Simulation summary

With PBEsol, we obtain for Lu2Sc2Os (I4/mmm) a ρ_calc of 9.23 g/cm^3 and a Fermi-level density of states of 0.93 per eV per atom.

With Boltzmann equation in PET-MAD, on a structure that the potential relaxed and DFT didn't, we obtain for AgIn2Te3I (Cm) (temperature: 300) an off-diagonal fraction κOD/κL at 300 K (phonon Boltzmann transport, MLFF) of 5 %, a four-phonon scattering fraction for heat-carrying phonons at 300 K (BTE, MLIP) of 25 % and a cutoff MFP giving half of the total lattice thermal conductivity at 300 K by the BTE with a machine-learned force field of 36.1 nm.